Calculated properties

At the r2SCAN ΔSCF on r2SCAN+rVV10 geometries level, a surface Hf atom (bonded to 6 O, and to N of the adsorbate; 1.9 Å below the adsorbate-free surface's top heavy atom) beside the adsorbed product of the step O-H* + SiH(NMe2)3 → O-SiH(NMe2)2* + HNMe2 on hydroxyl-terminated monoclinic HfO2 (-111) (terminal OH: 2.3 nm⁻², bridging OH: 2.3 nm⁻², H2O: 2.3 nm⁻²) (adsorbed at a surface density of 0.76 × 10¹⁴ per cm²) (remark: its lab check passed, but had no case like this; the product may have lower forms; less sure for a transition metal in a compound) shows a ΔE_B(Hf 4f7/2) relative to the substrate line of 0.18 eV, an initial-state term of ΔE_B(Hf 4f7/2) relative to the substrate line of 0.16 eV and a relaxation contribution to the Hf 4f7/2 chemical shift with respect to the substrate peak of 0.02 eV.
At the HSE06-D3(BJ)//r2SCAN+rVV10 with a CCSD(T) cluster correction level, the reaction O-H* + O-SiH(NMe2)2* → (O)2SiH(NMe2)* + HNMe2 (later ligand exchange; following O-H* + SiH(NMe2)3 → O-SiH(NMe2)2* + HNMe2; the grafted Si is bonded to one O of the surface) on OH- and H-passivated Si(100)-2×1 with one of each per dimer, lined up on opposite sides of the dimer row (1.18 nm² surface cell) (remark: r2SCAN+rVV10 missed its lab check on barriers; may be largely strain) shows an activation energy of 0.97 eV and a reverse activation energy relative to the adsorbed products of 1.00 eV.
According to r2SCAN on HSE06 geometries, a complex of a Ga atom occupying an Al lattice site and an Y atom occupying an Al lattice site (GaAl–YAl) in α-Al2O3 in R-3c, #167 (charge +1, spin 1/2, about C1 symmetry, nucleus: O with 3 Al at 1.87 to 2.00 Å, with the most spin) (remark: in a test radical the isotropic part was over 25% off the all-electron value) has a ¹⁷O isotropic hyperfine coupling constant of -77.0 MHz and a ¹⁷O anisotropic hfi parameter (A∥ − a)/2 of -94.8 MHz.
At the LAK on r2SCAN geometries level, an O atom (bonded to 1 In, 2 Ga and 1 Zn at 1.83 to 2.52 Å) in amorphous In-Ga-Zn oxide (In:Ga:Zn = 1:3:2) (defect-free, quenched sample 8) (remark: such values missed their lab check; a learned potential made the glass) shows a C_Q(¹⁷O) of -2.04 MHz.
At the r2SCAN molecular dynamics level, the recoil ejection of F from the surface of surface obtained by adding 29.0 F atoms per nm² to bare Al(111) (outward normal impulse on an outermost fluorine atom bound to the surface via 2 aluminum neighbors, recoil energy 10.41 eV, one trajectory in a 0.83 nm² simulation cell at 0 K) (remark: the fragment may still share charge with the slab where its flight was stopped) shows an attractive force drawing F back to the surface after 5.35 fs of 4.01 eV/Å, an attractive force drawing F back to the surface after 11.3 fs of 4.05 eV/Å, an attractive force drawing F back to the surface after 16.98 fs of 3.19 eV/Å, an attractive force drawing F back to the surface after 24.87 fs of 2.21 eV/Å, an attractive force drawing F back to the surface after 34.03 fs of 1.32 eV/Å and an attractive force drawing F back to the surface after 42.61 fs of 1.04 eV/Å.
At the r2SCAN ΔSCF on r2SCAN+rVV10 geometries level, a C atom (bonded to 3 H and N; C-N 1.49 Å) of intact adsorbed Hf(NEtMe)4 on amorphous SiO2 surface with F at an areal density of 4.1 atoms/nm² (adsorbed at a surface density of 0.69 × 10¹⁴ per cm²) (remark: not checked against measurements; one small patch, and a learned potential made the glass; the surface is metastable, as it has a lower form) shows a core-level shift of C 1s, referenced to C bonded to 3 H and N in isolated Hf(NEtMe)4, mean of 4 such atoms of 0.75 eV, an initial-state contribution to the C 1s core-level binding-energy shift relative to C bonded to 3 H and N in gaseous Hf(NEtMe)4, averaged over 4 such atoms of 1.43 eV and a ΔE_FS for C 1s relative to C bonded to 3 H and N in gaseous Hf(NEtMe)4, mean of 4 such atoms of -0.68 eV.
According to r2SCAN, a Zn atom (bonded to 5 O; 2.53 Å from the defect) at interstitial H (charge +1; as a hydroxyl; nearest metals Ga at 2.3 Å, Zn at 2.4 Å, Zn at 2.5 Å, Zn at 2.5 Å and Ga at 2.9 Å) in amorphous InGaZnO4 of low density (5.53 g/cm³) (remark: such values missed their lab check; a learned potential made the glass) has a C_Q (e²qQ/h) of ⁶⁷Zn of -21.0 MHz and an asymmetry η_Q of the quadrupole coupling tensor of 0.71.
According to rev-vdW-DF2, the reaction Al(N(CH3)2)2(dmap)* → Al(N(CH3)2)2* + dmap* on Al/Cu-terminated η2-CuAl(001) (axes b < c < a) (dmap: 1-dimethylamino-2-propoxide) (remark: the barrier may be too low, as DFT didn't follow the whole path) has a transition-state Al–O bond length for the bond being broken of 3.12 Å, an abs(ν_imag) at the TS, rigid slab of 25 1/cm, a q_Bader(ads) at the TS of -0.69 e and an E_ZPE(TS) − E_ZPE(IS) of -0.07 eV.
According to rev-vdW-DF2, SiH3N(CH3)2 adsorbed on the Si-terminated (111) face of CoSi2 after preadsorption of 1.8 PF3 species per nm² (1.12 nm² surface supercell) has a shortest N-Si distance (adsorbate N, surface Si) of 2.15 Å, a C-N bond length of the adsorbed species of 1.50 Å, a N-Si bond length of the adsorbed species of 1.83 Å and a largest Si-H bond length inside the adsorbate of 1.50 Å.
According to r2SCAN, an H atom (neighbours Ga at 1.51 Å (which has 3 O); nearest O at 2.29 and 2.63 Å) at an O vacancy holding one H (charge +1; as H on metal; the missing O was bonded to 3 Ga; nearest metals Ga at 1.6 Å, Ga at 2.8 Å, Ga at 3.0 Å, Ga at 3.1 Å and Ga at 3.3 Å) in amorphous Ga2O3 (remark: such values missed their lab check, which had only other elements; a learned potential made the glass) has an electric quadrupole coupling constant C_Q of the ²H nucleus of 0.092 MHz and an asymmetry η_Q of the quadrupole coupling tensor of 0.07.
According to rev-vdW-DF2, the band of the rock of NH2 bonded to Si (3 modes per cell) at the reacting site before the step N-H* + Si(nPr)Cl3 → N-Si(nPr)Cl2* + HCl on β-Si3N4(0001) with 6.0 NH2/nm² and 6.0 NH/nm² (1.5 nm² supercell) (remark: not checked against measurements) has an IR intensity per cell with the field normal to the surface of 2.7 km/mol.
At the rev-vdW-DF2 level, an ordered monolayer of the carboxylic acid C8H8O2 (R-COOH → RCOO* + ½ H2, R = benzyl) on unmodified iridium (111) (4.49 molecules/nm², 2 per cell) shows an average number of bonds to the surface of 2 per molecule and an average O–Ir bond length (molecule–surface) of 2.11 Å.
At the rev-vdW-DF2 level, the band of the O-H stretch of OH bonded to three La (3 modes per cell) at the reacting site before the step O-H* + HfCl4 → O-HfCl3* + HCl on hydroxylated hexagonal La2O3(0001) at a coverage of 10.0 OH per nm² (1.2 nm² supercell) (remark: one of several forms of this termination) shows a bond length averaged over the stretching bonds of 0.971 Å.
At the r2SCAN level, an O atom (bonded to 1 Ga and 2 Zn; to 1 Ga and 3 Zn without the defect; 2.82 Å from the defect) at an O vacancy (charge +2; the missing O was bonded to 1 Ga and 3 Zn; nearest metals Ga at 2.1 Å, Zn at 2.7 Å, Zn at 2.8 Å, Zn at 2.9 Å and Ga at 3.2 Å) in gallium zinc oxide (amorphous, 1 Ga per 1 Zn) (remark: such values missed their lab check; a learned potential made the glass; includes a lasting rearrangement of the glass) shows a C_Q(¹⁷O) of -4.49 MHz and an asymmetry η_Q of the quadrupole coupling tensor of 0.71.
At the HSE06 on r2SCAN geometries level, an H on metal at interstitial H (charge -1) in amorphous In-Zn oxide (In:Zn = 1:3) (remark: such values missed their lab check, which had only other elements; a learned potential made the glass; some sites may ionize in a larger cell; some sites aren't minima in HSE06; some sites include a lasting rearrangement of the glass; most sites probably have a lower form) shows a mean abs(C_Q) for ²H over 28 sites of 0.058 MHz, a smallest absolute ²H quadrupole coupling constant C_Q among 28 sites of 0.027 MHz, an upper end of the range of ²H C_Q magnitudes at 28 sites of 0.090 MHz, a standard deviation (1σ) of the magnitude of the ²H quadrupolar coupling constant C_Q over 28 sites of 0.014 MHz, a ²H NQCC magnitude abs(C_Q), averaged over the 3 sites where it is bonded to 1 In and 1 Zn of 0.071 MHz and a ²H NQCC magnitude abs(C_Q), averaged over the 4 sites where it is bonded to 1 In and 2 Zn of 0.052 MHz.
According to RPBE//rev-vdW-DF2, Al(CH3)(ads) on Rh(100) (1.16 nm² surface supercell) (remark: not checked against measurements) has an adsorbate formation energy averaged over the layer, 0.9 nm⁻², with chemical potentials set by Al(s), CH4(g) and H2(g) of -1.30 eV, an adsorbate formation energy averaged over the layer, 6.9 nm⁻², with chemical potentials set by Al(s), CH4(g) and H2(g) of -1.34 eV, an adsorbate formation energy averaged over the layer, 8.6 nm⁻², with chemical potentials set by Al(s), CH4(g) and H2(g) of -1.09 eV and an adsorbate formation energy averaged over the layer, 10.3 nm⁻², with chemical potentials set by Al(s), CH4(g) and H2(g) of -0.75 eV.
According to r2SCAN, an O atom (neighbours In at 2.13 Å (which has 5 O), In at 2.29 Å (5 O), In at 2.32 Å (6 O), In at 2.33 Å (5 O); 2.4 Å from the defect) at an O vacancy (charge 0; the missing O was bonded to 3 In; nearest metals In at 1.9 Å, In at 1.9 Å, In at 2.5 Å, In at 3.0 Å and Ga at 3.4 Å) in amorphous In-Ga-Zn oxide (In:Ga:Zn = 3:2:1) (remark: such values missed their lab check; a learned potential made the glass) has a C_Q(¹⁷O) of -2.38 MHz and an asymmetry η_Q of the quadrupole coupling tensor of 0.48.
According to r2SCAN+rVV10, the reaction C2H5* + H* → C2H6(g) (recombinative desorption) at two top atoms that face each other across a trough (Al-C2H5 and Sb-H) on otherwise unpassivated AlSb(110) surface (surface cell area 1.61 nm²) has a Bader charge of the reacting Al atom at the transition state of 1.88 e, a Bader charge of the reacting Sb atom at the transition state of -1.40 e, a Bader charge of the reacting H atom at the transition state of 0.07 e and a Bader charge of the reacting C atom at the transition state of -0.65 e.
According to r2SCAN, a complex of an Al atom occupying a Si lattice site and an O atom occupying a C lattice site (AlSi–OC) in 4H-SiC in P6_3mc, #186 (4H structure, charge state -1, at the silicon site coordinated by 4 C at 1.88 to 1.89 Å and the carbon site coordinated by 4 Si at 1.88 to 1.90 Å) has a QTAIM charge of a single C atom 2.2 Å away from the defect centre of -2.75 e, a Si Bader charge averaged over 2 atoms located 2.3 Å from the center of the defect of 2.80 e, a C Bader charge averaged over 2 atoms located 2.6 Å from the center of the defect of -2.79 e, a QTAIM charge of a single Si atom 2.7 Å away from the defect centre of 1.64 e, a QTAIM charge of a single C atom 2.8 Å away from the defect centre of -2.75 e and a QTAIM charge of a single Si atom 2.9 Å away from the defect centre of 2.73 e.
At the PBEsol with a finer k-mesh on r2SCAN+rVV10 geometries level, a shorted capacitor of polar (Pca21) Hf0.5Zr0.5O2 (001) on Ti-ended TiN(111) and under Ir(111) (8 cation planes thick, ordered alloy, rock-salt TiN and fcc Ir strained to fit the film, abrupt single-domain model, polarization counted from cubic fluorite) (remark: not checked against measurements; the top electrode is strained by up to 6.9%) shows an energy difference between polarization states (up minus down) of -1.87 J m-2.
According to r2SCAN+rVV10 on r2SCAN geometries, the recoil ejection of Cl from the surface of Cl-Ge(100)(2×1) with one Ge-Cl bond on each dimer atom (1.28 nm² cell at 0 K, topmost Cl with 1 Cl-Ge bond to the surface, kick at 25° from the outward normal and a random open azimuth) (remark: the same calculation in r2SCAN missed its lab check on differences between elements' cohesive energies) has a single-point removal energy of neutral Cl with no geometry optimization of 3.63 eV.
At the HISS level, the N_C–H complex near the interface between SiO2 and the polar faces of 4H-SiC (3.9 Å inside 4H-SiC from interface 1, SiO2/4H-SiC on the (0001) Si face) (remark: one site in one model; the passivant doesn't stay bonded at the defect; its depth differs with its charge; not checked against measurements) shows a BE vs. free H atom (E_F at 4H-SiC VB edge, positive = bound) of 1.55 eV.
At the transition-state theory on ωB97M-V//r2SCAN+rVV10 level, the reaction H2O(g) → OH* + H* (dissociative adsorption; OH goes to the In atom and H to the N atom) at two bonded surface atoms (bare In and bare N) on clean InN(11-20) surface (surface cell area 1.40 nm²) (remark: r2SCAN+rVV10 missed its lab check on barriers; a higher saddle may lie on the way) shows a log10(rate/s⁻¹) per free site from the gas at 1 Torr, 700 °C of 4.8, a log10[k(400 °C)/s⁻¹], starting from the adsorbed state of 6.6, a log10[k(550 °C)/s⁻¹], starting from the adsorbed state of 7.9 and a log10[k(700 °C)/s⁻¹], starting from the adsorbed state of 8.7.
According to HSE06 on r2SCAN geometries, ZnSe in F-43m, #216 (under [111] uniaxial tensile stress) (remark: on a coarse k-mesh that may miss the band edges) has a band gap at the r2SCAN maximum stress of 1.57 eV.
According to r2SCAN+rVV10//rev-vdW-DF2, the HCl* → Cl* + H* elementary step on the (110) facet of Al3Ta (Al termination, 9.3 C/nm² precoverage) (1.4 nm² surface supercell) (remark: the same calculation in rev-vdW-DF2 missed its lab check on clean surfaces' barriers; the layer has a lower arrangement that the search missed; the barrier may be far too high, as the path may not begin at the reactant's lowest pose; the surface itself rearranges; the layer rearranges into a higher form than its reference, and a lower one may exist; the search may have missed a lower arrangement of the layer; may include a further rebuilding of the surface) has a coverage-induced shift of the transition-state energy from its clean-surface value, both relative to the gas phase of 0.00 eV.
At the PBEsol on HSE06 geometries level, a complex of a Ga atom occupying a Zr lattice site and a N atom occupying an O lattice site (GaZr–NO) in monoclinic ZrO2 (charge -1, spin 1/2, on the O site with 3 Zr at a mean 2.09 Å, about C1 symmetry, nucleus: Zr with 6 O at 2.04 to 2.27 Å and 1 N at 2.20 Å, 2.2 Å from the atom with the most spin) (remark: this charge is never the stable one; the isotropic part is numerically unsure by about 3 MHz; the isotropic part lacks core polarization) shows an isotropic component of the ⁹¹Zr hyperfine tensor of 13.3 MHz.
At the PBEsol level, the band of the C-H stretch of CH bonded to two C and Cu (4 modes per cell) at the reacting site after the step RuCp2 → Ru(C5H5)* + C5H5* on Cu(111) (clean) (0.9 nm² supercell) (remark: the product may have lower forms) shows a bond length averaged over the stretching bonds of 1.094 Å.
At the G0W0@ωB97X-D3(BJ)//ωB97X-D3(BJ) level, gaseous Mo(allyl)(CO)2 (name: (allyl)dicarbonylmolybdenum) (remark: not checked against measurements; a ground state's spin is unsure) shows a binding energy of occupied level 19, counted from the highest, with levels of like energy grouped of 21.7 eV, a binding energy of occupied level 20, counted from the highest, with levels of like energy grouped of 25.2 eV, a binding energy of occupied level 21, counted from the highest, with levels of like energy grouped of 32.8 eV and a binding energy of occupied level 22, counted from the highest, with levels of like energy grouped of 34.0 eV.
According to harmonic transition-state theory on RPBE//rev-vdW-DF2, the reaction HCOOH* → CHOH* + O* on Mo(321) precovered with 1.2 PhEt per nm² (1.67 nm² cell, PhEt: ethylbenzene) (remark: any barrier to entering the layer is left out) has a base-10 logarithm of the reaction probability per incident gas molecule at 300 °C, if not blocked by the layer of -0.1.
At the r2SCAN+rVV10 level, the reaction F* + H* → HF(g) (recombinative desorption) at neighbouring atoms of two dimers in one row (Ge-F and Sn-H) on clean Ge(001)-(2×1) apart from the reaction site (surface cell area 2.56 nm²) shows a zero-point energy correction to the activation energy of -0.07 eV and a zero-point vibrational energy (ZPVE) correction to the reaction energy for forming the separated products of 0.02 eV.
According to HSE06 ΔSCF on r2SCAN geometries, a hydroxyl's O at interstitial H (charge +1) in indium gallium oxide (amorphous, 1 In per 2 Ga) (remark: a learned potential made the glass; some sites aren't minima in HSE06; some sites include a lasting rearrangement of the glass) has a 1σ scatter in ΔE_B(O 1s) over 32 sites of 0.42 eV.
At the r2SCAN+rVV10 level, an O atom (in C5HF6O2; bonded to C, and to Ga of the surface; O-C 1.32 Å, O-surface Ga 1.87 Å) of reacted hexafluoroacetylacetone (enol) (split into C5HF6O2 (on Ga and N) and H (on N)) on bare GaN(10-10) surface (adsorbed at a surface density of 1.01 × 10¹⁴ per cm²) (remark: other products may be lower) shows a height above the topmost non-hydrogen atom of the adsorbate-free surface of 1.8 Å.